Simulation summary

Compound  Symmetry  System  Method  Remark  Result
GaAl3P4  P-43m  Ag replacing Ga (Ag_Ga), ordered alloy  r2SCAN with HSE06 band edges  less sure for a partly filled d or f shell; may be too deep  (1+/0) CTL above the VBM 0.25 eV; donor ionization energy (1+/0) 2.06 eV
4H-SiC  -  Al–O defect pair (Al_Si–O_C), ground-state configuration in each charge state  r²SCAN  not checked against measurements  (1+/0) CTL above the VBM 2.10 eV; d(E_T − E_V)/dp, +1/0 level 20 meV/GPa; pressure coefficient of the depth of the (+1/0) charge transition level below the conduction band edge -18 meV/GPa
wurtzite AlN  P63mc  O on N's site next to Sc on Al's site, in its lowest form at each charge  DD-r2SCAN  not checked against measurements  acceptor ionization energy (0/1-) 5.88 eV; d(E_T − E_V)/dp, 0/-1 level 31 meV/GPa; pressure coefficient of the depth of the (0/-1) charge transition level below the conduction band edge 13 meV/GPa
m-HfO2  -  Nb–H defect pair (Nb_Hf–H_i), total magnetic moment 1 μB for q = -1 and 2 μB for q = -2, metastable configuration at q = -1  HISS  the pair isn't bound at some charges; this method missed its lab check  (1-/2-) CTL above the VBM 5.25 eV; (1-/2-) CTL below the CBM 1.32 eV
monoclinic ZrO2  P21/c  Ti on Zr's site next to interstitial O, in its lowest form at each charge  DD-r2SCAN  not checked against measurements  (1+/0) CTL above the VBM 1.65 eV; d(E_T − E_V)/dp, +1/0 level 8 meV/GPa; pressure coefficient of the depth of the (+1/0) charge transition level below the conduction band edge -6 meV/GPa
Pt on S's site in free-standing monolayer 1T-SnS2  -  -  r2SCAN+rVV10 + SOC  such values missed their lab check  (2+/0) CTL above the VBM 0.33 eV; (2+/0) CTL below the CBM 1.62 eV; vacuum-aligned ε(+2/0) -6.78 eV
zinc-blende AlAs  F-43m  vacancy of As, net spin 1 μB at charge +2 and 0 μB at charge +1  HISS  one charge is never the lowest (negative U); this method missed its lab check  (2+/1+) CTL above the VBM 0.50 eV; (2+/1+) CTL below the CBM 1.88 eV
cubic GaAs  -  Ga–N defect pair (Ga_As–N_As), ground-state configuration in each charge state  DD-r2SCAN  the spin is unsure  acceptor ionization energy (0/1-) 0.49 eV; d(E_T − E_V)/dp, 0/-1 level -4 meV/GPa; pressure coefficient of the depth of the (0/-1) charge transition level below the conduction band edge 117 meV/GPa